DFT results

DFT-PBEsol run on WMoP2Br2, atomically thin sheet (remark: doubtful: it includes the strain energy of another functional's geometry) finished: mixing enthalpy ΔH_mix with respect to MoPBr and WPBr in the same 2D structure = -3.273 meV per atom
PW91 run on WMo3P4Br4, atomically thin sheet (remark: doubtful: it includes the strain energy of another functional's geometry) finished: mixing enthalpy ΔH_mix with respect to MoPBr and WPBr in the same 2D structure = -2.681 meV per atom